TiN on nitride planes Al·Al·Al·Al·Al·Al·Al·Ga on GaN at −2.4% strain, In in channel plane 2 | PBE (remark: planes in order from the GaN) | sheet carrier concentration: 18.7 10¹²/cm² | average potential barrier height: 1.93 eV | minimum rumpling of a nitride plane: 0.61 Å | depth of the channel electron gas: 3.80 Å | subband energy separation: 1.04 eV